Simulation summary

Formula; Symmetry; System; Functional; Result; observed
(110)-oriented MgRh₂Sb surface; No. 225; -; r²SCAN; surface energy 0.78 J/m^2; -
YCo₃B₂; No. 191; -; PBEsol; magnetic moment 0.00 Bohr magnetons per atom; -
(202̄1)-oriented Sc₃Ni₂Zn₃ surface; No. 189; non-spin-polarized; r²SCAN; workfunction 3.56 eV; -
tetragonal Ru2Si3; P-4c2; -; HSE06; "calculated Eg (direct) 0.82 eV; volumetric mass density 7.03 g/cm3; energy above the convex hull of competing phases 24 meV per atom"; band gap 0.44 eV (tetragonal, high-temperature phase, above 1200 K, high-temperature resistivity), density 6.96 g/cm³ (tetragonal, 300 K)